Simulation summary

When MnGeO2 (space group Cmc21, #36) is calculated with LDA+U, the maximum local spin moment is 4.580 μ_B.
We ran MS0 on TlFeCl6 (space group R-3, #148) and found that its maximum local spin moment is 3.990 μ_B.
When CuAs2O6 (space group P-1, #2) (-0.8% uniaxial strain along [010]) is calculated with vdW-DF, the maximum local spin moment is 0.558 μ_B.
We ran AM05 on Cr2AgSe4 (space group Fd-3m, #227) (spins tetrahedral) and found that its maximum local spin moment is 2.755 μ_B and its total energy with respect to the solution started from parallel spins is 118.8 meV per Cr atom.